We ran GGA-PBEsol on Cu substituting for Ag in Y2RuAgC [P4/mmm] (1 in 6) and found that its substitution energy E_sub is 0.49 eV.
We ran r²SCAN+D3(BJ)-ATM on Mg_{Sn} in NiAs-type CuSn [P6₃/mmc, No. 194] (1 out of 16) and found that its substitution energy E_sub is -0.14 eV.
When Ir_{Rh} in orthorhombic MgRhZr [Pnma, No. 62] (1 out of 8) is calculated with r²SCAN, the substitution energy E_sub is -0.34 eV.
We ran mBEEF on Ge_{V} in monoclinic O₄ScV [C2/c, No. 15] (1 out of 4) (remark: doubtful: it includes the strain energy of another functional's geometry) and found that its substitution energy E_sub is 4.43 eV.
When Bi_{Nb} in rhombohedral Hf₃N₄Nb [R3̄m, No. 166] (1 out of 4) is calculated with r²SCAN, the substitution energy E_sub is 6.56 eV.
When Bi_{V} in trigonal Hf₂S₁₀TiV₂ [P3̄m1, No. 164] (1 out of 6) is calculated with r²SCAN+rVV10, the substitution energy E_sub is 2.43 eV.
We ran PET-OMAD-S+D3(BJ) (machine-learned potential) on Si substituting for Bi in BiSe2 [P-1] (1 in 12) and found that its substitution energy E_sub is -0.29 eV.
When Ga_{Cd} in tetragonal CdO₄Zn₃ [I4̄2m, No. 121] (1 out of 4) is calculated with r²SCAN+SOC, the substitution energy E_sub is -1.33 eV.
We ran r²SCAN on Cd substituting for Sn (6-fold site) in Sn3O4 [P21/c] (1 in 12) (remark: doubtful: it includes the strain energy of another functional's geometry) and found that its substitution energy E_sub is 3.62 eV.
When Cu_{Cr} in rhombohedral CrMo₇ [R3̄m, No. 166] (1 out of 4) is calculated with GGA-PBEsol (remark: doubtful), the substitution energy E_sub is 0.69 eV.
When Pd_{Pt} (next to 4 Cu and 8 Pt) in tetragonal CuPt₆W [P4/mmm, No. 123] (1 out of 24) is calculated with r²SCAN, the substitution energy E_sub is 0.03 eV.
When Fe substituting for Pd (site 1 of 2) in YPd4Au3 [Pmma] (1 in 16) is calculated with HSE (remark: doubtful: it includes the strain energy of another functional's geometry), the substitution energy E_sub is 0.81 eV.
We ran HSE on a vanadium atom occupying a Nb lattice site in hexagonal Nb₃Te₄ [P6₃/m, No. 176] (1 out of 12) and found that its substitution energy E_sub is 0.54 eV.
We ran SCAN+rVV10 on Al_{Sb} in tetradymite-type Sb₂SeTe₂ (1 out of 14) (remark: doubtful: it includes the strain energy of another functional's geometry) and found that its substitution energy E_sub is -0.99 eV.
When Sb_{P} (next to 3 Cu and 6 Mn) in hexagonal Cu₉La₂Mn₃P₇ [P6̄, No. 174] (1 out of 14) is calculated with r²SCAN (remark: not the ground state), the substitution energy E_sub is 1.29 eV.
When Au_{Ti} in antiferrodistortive O₃SrTi (1 out of 8) is calculated with HSE (remark: doubtful: it includes the strain energy of another functional's geometry), the substitution energy E_sub is 12.32 eV.